Calculated properties

| Crystal | Space group | System | Method | Remark | Result |
|---|---|---|---|---|---|
| stack of α-In2Se3-type Ga2Se3 (fourfold side up), α-In2Se3-type Ga2Se3 (fourfold side down) and α-In2Se3-type Ga2Se3 (fourfold side down) (bottom to top) in AcBbA BcCaB CaAbC stacking | - | registry given bottom first, anions in caps | rev-vdW-DF2 with spin-orbit coupling | not checked against measurements; rough, as the gap is nearly or fully closed | layer-resolved CBM weight (layer 2, numbered bottom to top) 50 %; layer-resolved CBM weight (layer 3, numbered bottom to top) 8 % |
| amorphous InGaZnO4 (cooled at 3 K/ps) | - | O atom (bonded to 1 In and 3 Zn; 3.56 Å from the defect) at interstitial H (charge -1; as a hydroxyl; nearest metals Ga at 2.4 Å, Zn at 2.5 Å, Ga at 2.5 Å, Zn at 2.7 Å and Zn at 2.8 Å) | HSE06 on r²SCAN geometries | such values missed their lab check; a learned potential made the glass; it may ionize in a larger cell; metals trap two of the electrons, and in HSE06 such forms are almost never as stable as charge +1; includes a lasting rearrangement of the glass | ¹⁷O quadrupole coupling C_Q (eQV_zz/h) 2.72 MHz |
| bare Rh(111) | - | surface Rh atom (bonded to 9 Rh, and to C and W of the adsorbate; 0.2 Å above the adsorbate-free surface's top heavy atom; one of 2 alike) beside reacted W(CO)6 (split into C4O4W (on Rh) and 2 × CO (on Rh)), coverage 1.01 per nm² | RPBE ΔSCF on r²SCAN+rVV10 geometries | its lab check passed, but had no case like this; other products may be lower | Rh 3d5/2 BE (vs. E_F, one-point calibration to experiment) 306.97 eV; Rh 3d5/2 CLS relative to the substrate component -0.25 eV |
| elementary step O3* → O2* + O* on EtCp-covered Ru(0001) (1.3 EtCp nm⁻²) | - | 1.59 nm² of surface per periodic cell | RPBE//rev-vdW-DF2 | no saddle, as the path falls straight to the products; a reactant or product has no intact minimum; further bonds break past the saddle | maximum energy along the proposed reaction path, relative to the gas-phase reactant -2.35 eV |
| freestanding Hf0.5Zr0.5O2 membrane with (010) faces and 6 cation layers, derived from the polar oIII polymorph (Pca2_1) | - | polar axis along c, alternating Hf and Zr planes, 2 H2O adsorbed per 27 Å² surface cell on each side | r²SCAN+rVV10 | not checked against measurements; sensitive to the arrangement of H | absolute difference in E_vac between the top and bottom surfaces 0.00 eV; ΔIP vs. bare film (bulk VBM reference, mean of both surfaces) -0.71 eV |
| splitting of chemisorbed CH3CH2CH3 into adsorbed CH3CH2CH2 and a hydrogen adatom on Si-terminated C54-type TiSi2(111) | - | - | optB88-vdW//rev-vdW-DF2 | not checked against measurements | reaction energy E_rxn, non-interacting separate adsorbates 0.20 eV |
| tetragonal CaGe2Zn2 | I4/mmm, #139 | r2SCAN-relaxed structure | r²SCAN + Boltzmann transport with a constant mean free path | this method missed its lab check; the bands' parts of the mean Hall coefficient nearly cancel, so unequal scattering could change even its sign | apparent charge-carrier density from the modulus of the mean Hall constant at 295 K 5.72 ×10²² cm⁻³; Hall mobility μ_H at 295 K per nanometer of mean free path 0.458 cm²/Vs |
| lone Pd adatom on a suspended 1T-PtSe2 sheet, one layer thick, with a single Pt vacancy | - | - | rev-vdW-DF2 on r²SCAN+rVV10 geometries | the same calculation in r2SCAN+rVV10 missed its lab check; a much deeper state that heals the lattice may be missing | binding energy at the global-minimum site with respect to the free atom, positive if bound 4.32 eV; energy change from an adatom on the pristine sheet to the most stable site -1.89 eV |
| a-Al2O3 functionalized with OH at 7.2 groups/nm² | - | surface Al atom (bonded to 3 O, and to S of the adsorbate; 1.7 Å below the adsorbate-free surface's top heavy atom) beside reacted atomic S (turned into HOS (with OH from the slab, on Al)), coverage = 0.90/nm2 | PBEsol ΔSCF on r²SCAN+rVV10 geometries | its lab check passed, but had no case like this; one small patch, and a learned potential made the glass; the surface is metastable, as it has a lower form; its calibration, in a metal, may not carry over; other products may be lower | binding energy E_b of the aluminum 2p3/2 level with respect to the vacuum level of the surface without adsorbates (calibrated to one measured line) 79.41 eV |
| Bi at the coincidence interface of Cu(111) with N-terminated WC-type TaN(0001) | - | one solute atom per 0.66 nm², matched at 4:3 surface cells, rotated by 30°, TaN strained by -0.6% and -0.6% | DFT (r2SCAN) | not checked against measurements; an idealized interface, with no sites tried inside the TaN | impurity segregation energy from substitutional solution in bulk copper, energetically most favourable site (negative if bound) 0.15 eV |
| ZrO2 in the tetragonal P42/nmc phase | - | +1% biaxial strain relative to the polar phase's (101) plane, lowest-energy orientation for this phase | DFT (r2SCAN) | the same calculation in r2SCAN+rVV10 missed its lab check | ε_r^S (static, mean) 56.6; clamped out-of-plane static dielectric constant, with the fourfold axis tilted about 45° from the normal 45.8; smallest principal value of ε_r^S (static) 17.7; second-largest principal static permittivity at constant strain 74.5; highest principal component of the static clamped-strain permittivity 77.6 |
| niobium cluster containing 5 atoms, supported on tungsten(110) | - | no chemical reaction with the support | RPBE | the same calculation in r2SCAN+rVV10 missed its lab check | energy of the heaped or upright form less the flat-lying form 1.22 eV |
| BCl2⁻ formation through loss of neutral NH3 in DEA to gaseous BCl2(NH3) | - | - | B2GP-PLYP-D3(BJ)//ωB97X-D3(BJ) | not checked against measurements | 0 K thermochemical limit for the reaction -0.18 eV |
| gallium zinc oxide (amorphous, 2 Ga per 1 Zn) | - | O atom (bonded to 2 Ga and 1 Zn; 3.03 Å from the defect) at interstitial H (charge -1; as a hydroxyl; nearest metals Zn at 2.6 Å, Zn at 2.6 Å, Zn at 2.6 Å, Zn at 2.7 Å and Zn at 2.7 Å) | LAK on r²SCAN geometries | such values missed their lab check; a learned potential made the glass; metals trap two of the electrons, and in HSE06 such forms are almost never as stable as charge +1; includes a lasting rearrangement of the glass; the sign means little, as η is near 1 | ¹⁷O quadrupole coupling C_Q (eQV_zz/h) 3.44 MHz |
| gas-phase reaction AlEt3(SMe2) → AlEt3 + Me2S | - | - | a collision-limit estimate on PBE0-D3(BJ) | not checked against measurements | upper-limit estimate of log10(k_∞ / s⁻¹) at T = 200 °C 9.9; upper-limit estimate of log10(k_∞ / s⁻¹) at T = 300 °C 11.3; upper-limit estimate of log10(k_∞ / s⁻¹) at T = 400 °C 12.3 |
| alpha-quartz silica | - | Y at the Si position, charge +1, spin 1, about C1 symmetry, nucleus: O with 1 Si at 1.66 Å, with the most spin | PBEsol on HSE06 geometries | a lower, rearranged state exists | ¹⁷O Fermi contact term -16.5 MHz; electron–nuclear dipolar coupling constant T for ¹⁷O (A∥ = A_iso + 2T) -51.7 MHz; e²qQ/h for ¹⁷O -11.3 MHz; N↑ − N↓ in the atom's Voronoi cell 0.919 electrons |
| gas-phase reaction TaH5 + H2O → TaH4(OH) + H2 | - | - | transition-state theory on r²SCAN-D4//PBE0-D3(BJ) | not checked against measurements; the reactants first form a complex; the barrier from the reactants' complex may be much higher; at the collision or kT/h limit | log10 of the pseudo-first-order rate coefficient (s⁻¹) at 200 °C under 100 Pa of the co-reactant 7.0; log10 of the pseudo-first-order rate coefficient (s⁻¹) at 300 °C under 100 Pa of the co-reactant 6.9; log10 of the pseudo-first-order rate coefficient (s⁻¹) at 400 °C under 100 Pa of the co-reactant 6.9 |
| fluorine-terminated bixbyite-type In2O3(111) with a F surface density of 3.4 nm⁻² | - | reaction In* + 3 F* + Hhfac(g) → In vacancy + InF2(hfac)(g) + HF(g) at a top In atom (originally bonded to 3 O and 3 F), simulation cell with a 1.78 nm² cross-section parallel to the surface | rev-vdW-DF2//r²SCAN+rVV10 | r2SCAN+rVV10 missed its lab check on which materials etch | energy of the overall reaction per atom removed 4.89 eV |
| oxygen vacancy near the HfO2/GaN(0001) interface | - | interface 1 between GaN (Ga face, (0001)) and amorphous HfO2, 2.5 Å into the HfO2, 3 Hf nearest neighbours, E_F at VBM (GaN), with respect to O2 molecules | hybrid DFT (HSE06) | one site in one model; a lower structure may be missing; not checked against measurements | formation energy (q = +2) -2.03 eV |
| bare monoclinic HfO2(001) | - | surface Hf atom (bonded to 5 O, and to O of the adsorbate; 0.9 Å below the adsorbate-free surface's top heavy atom; one of 2 alike) beside reacted EtOH (split into C2H5O (on Hf) and H (on O)), coverage 0.95 per nm² | PBEsol ΔSCF on r²SCAN+rVV10 geometries | its lab check passed, but had no case like this; the surface is metastable, as it has a lower form; its calibration, in a metal, may not carry over; other products may be lower; less sure for a transition metal in a compound | binding energy E_b of the hafnium 4f7/2 level with respect to the vacuum level of the surface without adsorbates (calibrated to one measured line) 21.81 eV |
| CCCHCHCHCO* dissociation to CCHCHCHCC* + O* at the (111) surface of copper | - | - | optB88-vdW//rev-vdW-DF2 | not checked against measurements | reaction energy E_rxn, non-interacting separate adsorbates 0.35 eV |
| Pca2₁ Hf0.5Zr0.5O2 with 6.25% Si on the cation sites | - | (001) thin film, in-plane biaxial strain -2%, one Hf15Zr15Si2O64 quasirandom supercell, homogeneous ferroelectric switching with the path passing through the tetragonal polymorph | HSE06 on r²SCAN+rVV10 geometries | - | calculated band gap (at the transition state) 5.92 eV |
| CF3CH(O)CF3⁺ (rearranged) + H + 2e⁻ channel in the electron ionization of gas-phase (CF3)2CHOH | - | parent molecule: hexafluoroisopropanol | B2GP-PLYP-D3(BJ)//ωB97X-D3(BJ) | this method's mean absolute error is over its lab check's limit | 0 K thermochemical limit for the reaction 12.74 eV |
| half-monolayer (2×1) phase of O in triply coordinated sites on Mo(110) | - | C atom (bonded to H and 2 C) of intact adsorbed hexafluoroacetylacetone (enol), coverage = 0.89/nm2 | r²SCAN ΔSCF on r²SCAN+rVV10 geometries | its lab check passed, but had no case like this; at best metastable, as a reacted form is lower | C 1s BE (vs. E_F, one-point calibration to experiment) 284.24 eV |
| clean NiAl(110) | - | C atom (bonded to 2 H, C and Al, and to Al of the surface) of intact adsorbed AlEt3, coverage = 1.08/nm2 | RPBE ΔSCF on r²SCAN+rVV10 geometries | not checked against measurements | core-level C 1s binding-energy shift (relative to C bonded to 2 H, C and Al in gaseous AlEt3, after adding the adsorbate-free surface's work function) -1.14 eV |
| LaRh3 | P63/mmc | r2SCAN structure | r²SCAN + Boltzmann transport with a constant mean free path | this method missed its lab check; the bands' parts of the mean Hall coefficient nearly cancel, so unequal scattering could change even its sign | apparent charge-carrier density from the modulus of the mean Hall constant at 295 K 8.85 ×10²² cm⁻³; Hall mobility μ_H at 295 K per nanometer of mean free path 0.535 cm²/Vs |
| electron-impact fragmentation of MoH2F3 gas into a rearranged MoH2F2⁺ cation and the atomic anion F⁻ | - | - | ωB97M-V//ωB97X-D3(BJ) | not checked against measurements | 0 K thermochemical limit for the reaction 9.86 eV |
| fluorinated wurtzite ZnO(0001), with 5.6 bridging F per nm² | - | etch step *ZnF2 + *O + HF(g) + H2O(g) → *ZnF2-F + *O-H + H2O(g) (HF splitting its H-F bond over ZnF2 and O, with H2O as the proton's relay), 1.08 nm² cell | ωB97M-V//r²SCAN+rVV10 | not checked against measurements; a higher saddle may lie on the way; other bonds change too; the barrier may be largely the molecule's release from another site; the polar slab has an unscreened field; the product isn't quite the equation's | reverse activation energy from the adsorbed products 1.21 eV |
| 4H-SiC | P63mc | B on Si's site next to B on Si's site, 4H polytype, charge -1, spin 1/2, on the hexagonal site of Si and the hexagonal site of Si, about C1 symmetry, nucleus: Si with 4 C at 1.87 to 1.90 Å, 1.87 Å from the atom with the most spin, mean of 2 alike | PBEsol on HSE06 geometries | the isotropic part lacks core polarization | ²⁹Si Fermi contact term 19.9 MHz; b(²⁹Si) (A∥ = a + 2b) 0.41 MHz |
| substrate-free (100) film of beta-Ga2O3 (C2/m) made up of 2 cationic layers | - | indexed with a = 12.2 Å, b = 3.0 Å, c = 5.8 Å, no adsorbates | r²SCAN+rVV10 | not checked against measurements | surface stress along the 3.04 Å cell edge (tensile positive) 3.43 N/m; τ_⊥ (surface stress normal to the 3.04 Å cell edge, tension positive) 1.95 N/m; magnitude of the surface shear stress along the 3.04 Å cell edge 0.00 N/m |
| indium gallium oxide (amorphous, 1 In per 2 Ga) | - | Ga atom (neighbours O at 1.81, 1.84, 1.86 and 1.91 Å; nearest metal Ga at 2.71 Å; 3.41 Å from the defect) at an O vacancy (charge +2; the missing O was bonded to 1 In and 2 Ga; nearest metals Ga at 2.1 Å, In at 2.1 Å, Ga at 2.2 Å, Ga at 2.6 Å and Ga at 3.4 Å) | LAK ΔSCF on r²SCAN geometries | not checked against measurements; a learned potential made the glass; includes a lasting rearrangement of the glass; without the cell's charged background, about 0.2 eV higher per unit of positive charge | gallium 2p core-level binding energy minus its mean value in the film without defects 0.42 eV |
| the gas-phase reaction MoCl5 + SiH(OSiH3)3 → MoHCl4 + SiCl(OSiH3)3 | - | second reactant: a molecular model of a hydride; surface modeled: silica | r²SCAN-D4//ωB97X-D3(BJ) | not checked against measurements | enthalpy change of the reaction at 298 K -38.0 kJ mol⁻¹ |